Calculated properties

We ran HSE06 on AlCo3 [Fm-3m, cubic] (remark: doubtful: the run may have ended in a false, metastable or unconverged electronic or spin state) and found that its frequency of the lowest Γ-point optical mode (negative values denote imaginary frequencies) is -390.8 cm^-1.
We ran PBEsol on PbZrCa2O6 [R3, rhombohedral] and found that its bulk modulus is 136 GPa.
We ran vdW-DF3-opt2 on Pt4SiGe [Imma] and found that its D(E) averaged from about 0.4 eV below to about 0.4 eV above EF is 0.251 states/eV per atom.
When PdY2N2 [I4/mmm, tetragonal] is calculated with OFR2 (remark: doubtful: it includes the strain energy of another functional's geometry), the formation enthalpy is -1.59 eV per atom.
We ran PBEsol on Al3PtTi2 [P3m1, trigonal] and found that its c33 is 275.6 GPa, its c44 is 44.01 GPa, its Poisson's ratio (Voigt–Reuss–Hill average) is 0.344, its longitudinal wave speed cL in a polycrystal is 5.248 km s⁻¹, its polycrystalline transverse sound velocity is 2.559 km s⁻¹ and its θD from elastic constants is 339.9 K.
We ran SOGGA11 on ZnV5 [Cmmm, orthorhombic] (at the lattice parameters of V5Au) and found that its calculated energy gap is 0.00 eV.
When TiTa2V3C6 [P4mm, tetragonal] is calculated with OFR2, the cell volume per atom is 9.9 Å³ per atom.
When GaAg6 [C2/m, monoclinic] is calculated with MACE-MPA-0 (machine-learned potential) (remark: without LO-TO splitting), the highest optical phonon frequency at Γ is 139 cm^-1.
We ran HSE06 on InScGaN3 [P2/m, monoclinic] and found that its calculated energy gap is 1.08 eV.
We ran PBEsol on AlSc4YN6 [P-3m1, trigonal] and found that its cell volume per atom is 11.2 Å³ per atom.
When InBa2O3F [P4/nmm, tetragonal] is calculated with r2SCAN, the cell volume per atom is 17.4 Å³ per atom.
When Sn2NiPd [P4/mmm, tetragonal] is calculated with PBEsol, the frequency of the lowest Γ-point optical mode (negative values denote imaginary frequencies) is 72.53 cm^-1.
When PdMg2Sr [R3m, rhombohedral] is calculated with PBEsol, the bulk modulus is 35 GPa.
We ran vdW-DF-cx on ordered Cd0.8Hg0.2Se0.2Te0.8 [Imm2, orthorhombic] and found that its calculated energy gap is 0.31 eV.
We ran GFN1-xTB (tight binding) on ordered In0.2Ga0.8As [R3m, rhombohedral] and found that its shear modulus (VRH average) is 26.11 GPa, its VRH Young's modulus is 68.13 GPa, its c11 is 96.23 GPa, its c12 is 39.76 GPa, its c13 is 35.55 GPa and its c33 is 109.3 GPa.
We ran r2SCAN on Na2Hf2O5 [C2/m] (+1.5% uniaxial strain along [100]) and found that its largest O–ligand distance in the first coordination shell is 2.625 angstrom.
When ordered Cd0.5Zn0.5GeP2 [I-4, tetragonal] is calculated with M06-SX, the calculated Eg^dir is 2.037 eV.
When ordered Hf0.25Ti0.25Zr0.5S0.5Se1.5 [P1, triclinic] is calculated with PET-OMat-S+D3(BJ) (machine-learned potential), the formation enthalpy is -1.36 eV per atom.
We ran r2SCAN+rVV10 on RbInO2 [R-3m] and found that its calculated Eg^dir is 2.942 eV.
When HfThCl8 [I-4m2] is calculated with PBEsol+SOC (remark: doubtful: it includes the strain energy of another functional's geometry), the formation enthalpy is -1.96 eV per atom.
When AgSr2LiO4 [P4/mmm, tetragonal] (uniaxial strain ∥ [001]: +3%, transverse dimensions constant) is calculated with AM05, the calculated Eg^dir is 0.652 eV.
We ran PET-MAD-S 1.6 (machine-learned potential) on Ag2Sr2SeTeF2 [P4mm, tetragonal] and found that its frequency of the lowest Γ-point optical mode (negative values denote imaginary frequencies) is 53.32 cm^-1.
When Pb6S2Te3Se [Amm2, orthorhombic] is calculated with evGW0@r2SCAN, the calculated energy gap is 0.74 eV.
When WZrS3Te [P3m1, trigonal] is calculated with HSE06, the calculated energy gap is 0.00 eV.